* CaO6Cl2 (space group C2/c): DFT-PBEsol bulk elastic modulus 32 GPa